[DFT (PBEsol)] tetragonal Cu1 O1 in P42/mmc, (101) slab, d_slab = 5.1 Å: work function = 5.27 eV; vs experiment: Cu1 O1 (tenorite, C2/c): work function 5.3 eV
[SCAN] trigonal Te in P3121, (0001) slab, d_slab = 8.0 Å: work function = 4.71 eV; vs experiment: Te (A8, P3121): work function 4.76 eV (photoelectric)
[DFT (PBE)] orthorhombic Ge1 Si1 Ti1 in F222, (110) slab, d_slab = 4.2 Å (remark: doubtful): work function = 3.88 eV
[DFT (PBE)] orthorhombic Ca1 Ga1 in Cmcm, (100) slab, d_slab = 7.9 Å: work function = 3.02 eV